Calculated properties

r2SCAN+rVV10 gives the orthorhombic Ag2SnTe2Se (100) surface in Cmc21, No. 36 (Te-terminated, with Ag beneath, from the bulk band edges) an electron affinity χ of 4.9 eV.

r2SCAN with HSE06 band edges predicts that an O vacancy in valentinite (Sb2O3) (direct coordinates 0.25 0.25 0.52, Wyckoff symbol 4c) (remark: further charges may be stable) has an E(2+/0) - E_VBM of 2.04 eV and an E_CBM - E(2+/0) of 1.15 eV.